Calculated properties

PdCO3 [P21/m] by HSE06+D3 => theoretical least direct gap 1.98 eV, density 4.67 g/cm³
zinc-blende GeSi [F-43m], (110) surface, slab: large by the study of adsorption in HSE06 (starting from r2SCAN's structures) => adsorption energy of CO by HSE06 -0.86 eV
Hf3TaTl2B6 [P3m1] by r²SCAN => volume 13.1 Å³ per atom
Ti7In2B12 [P-6m2] by GGA-PBEsol => theoretical band gap 0.00 eV
MgGa2Te2Se2 [P-3m1] by r2SCAN+rVV10 => density 4.96 g/cm³, cohesive energy 3.40 eV/atom
Ni3CoTe8 [R-3] by r²SCAN => largest atomic moment 1.04 μB, magnetisation 0.01 T, size of the spin polarisation at Fermi level 39 %, lead of parallel spins over the best other order -31 meV per magnetic atom
ScGaO3 [R-3] by r²SCAN => shear modulus 87 GPa, Young's modulus 230 GPa
La2Ce2O7 (3 3 1) surface [Fd-3m] by r²SCAN (remark: may be polar) => surface energy 1.04 J/m²
LiFe4B4 [P42/n] by r²SCAN => largest atomic moment 1.80 μB, magnetisation 0.00 T, size of the spin polarisation at Fermi level 0.00 %, lead of parallel spins over the best other order -10 meV per magnetic atom
Heusler Co2MnGe by r²SCAN => density 8.88 g/cm³, energy above competing phases -44 meV/atom, cohesive energy 4.40 eV/atom, states at Fermi level 0.31 per eV per atom
PtMo2O8 [P2/c], N(O) by the study of a defect (r2SCAN+rVV10, along one configuration coordinate) (remark: relaxed again to an a axis 9% shorter than its try's) => room-temperature width of the acceptor's emission band 0.51 eV, defect's Huang-Rhys factor 11.9
Mn4ScN5 [Immm], neutral Vac(N), N-rich by GGA-PBEsol => formation energy 0.21 eV
Rb2Si10O21 [P-1] by r2SCAN+rVV10 => net magnetic moment 0.00 μB per atom
double perovskite LiLa2NbO6 by r²SCAN => shear modulus 56.8 GPa, Young's modulus 144 GPa
ZnBe4Se5 [P21], Li(Be) by r2SCAN+rVV10, against HSE06's band edges => dopant acceptor level above the valence-band top 0.34 eV, defect's deepest level, from the nearer band edge 0.34 eV
RuNbO4 [P21/c], (110) surface by r²SCAN => surface energy 1.36 J/m²